Br₂Cl₃Cs₂In [Fmm2, orthorhombic] | DFT-r2SCAN | conduction-band effective mass: 0.61 m0
Cd5S4Se [R-3m], (11-20) surface, 7.7 Å film | DFT-PBEsol | ionisation energy: 5.15 eV
B₂C₂LiNa [Pmm2, orthorhombic] | DFT-PBEsol | atomic volume: 8.7 Å³/atom
Pb₃Yb, (111) surface slab, with a thickness of about 8 Å | DFT-PBEsol | lattice parameter a: 6.807 Å | average nearest-neighbor distance: 3.328 Å | vertical distance between the top and bottom atoms: 5.645 Å
Ti6Pt7Al16 [Fm-3m], Nb substituting for Ti, 1 in 6 | DFT-r2SCAN | D(E) averaged from about 0.4 eV below to about 0.4 eV above EF: 0.297 states/eV per atom
CdTe₂Zn [R3m, rhombohedral], neutral Teᵢ, biaxially strained by -3% in the (0001) plane ({111} in cubic notation), cell of 28 atoms, elemental reference states | DFT-PBEsol | ΔEf: 2.06 eV
BaPPd(112̄0) slab [P6̄m2, hexagonal], thickness t = 6.2 Å | DFT-HSE06 (remark: doubtful: it includes the strain energy of another functional's geometry) | γ_surf: 0.81 J/m2
Hg₂Se₅Zn₃ [Cm, monoclinic], Cl_Se (site 2 of 5), on 1 of 15 sublattice sites | DFT-HSE06 | calculated largest gap near EF: 0.972 eV | calculated E_LUMO − E_HOMO: 0.000 eV
RbKC2 [Pnma], (010) surface, 8.6 Å film | DFT-HSE06 | γ_surf: 0.26 J/m2
CdCl₆CsTl [P312, trigonal] | DFT-r2SCAN | conduction-band effective mass: 1.22 m0
Co₃Ru₃TiW [P4̄m2, tetragonal] | HISS | D(E) averaged from about 0.4 eV below to about 0.4 eV above EF: 0.570 states/eV per atom
BaRh₃Zn₂ [P6/mmm, hexagonal] | DFT-r2SCAN | bulk elastic modulus: 118 GPa
Al₂GaN₅Sc₂ [R3̄m, rhombohedral], Sn_Ga, on 1 of 4 sublattice sites | DFT-HSE06 | calculated largest gap near EF: 2.293 eV | calculated E_LUMO − E_HOMO: 0.000 eV
C₃Si₂Ta(100) slab [I4̄m2, tetragonal], thickness t = 9.5 Å | DFT-PBEsol | D(E) averaged from about 0.2 eV below to about 0.2 eV above EF: 0.404 states/eV per atom
Hf₄N₂Zn [P2₁/m, monoclinic] | DFT-HSE06 | D(E) averaged from about 0.4 eV below to about 0.4 eV above EF: 0.244 states/eV per atom
SnTi₃ [Pm3̄m, cubic], Pb_Sn, on 1 of 8 sublattice sites | rMS-RPBEl | D(E) averaged from about 0.4 eV below to about 0.4 eV above EF: 1.396 states/eV per atom